Computed values

rev-vdW-DF2 predicts that the reaction SiN* → N* + Si* on Mo(321) (remark: this method missed its lab check; the barrier may be too low, as DFT didn't follow the whole path) has an activation energy (Ea) relative to the adsorbed reactant state of 0.37 eV.
r2SCAN+rVV10//rev-vdW-DF2 predicts that C2H6(ads) → C2H5(ads) + H(ads) on the Ru(10-11) surface (remark: the same calculation in rev-vdW-DF2 missed its lab check) has an activation energy (Ea) relative to the adsorbed reactant state of 0.50 eV and a transition-state energy relative to the gas-phase reactant of 0.02 eV.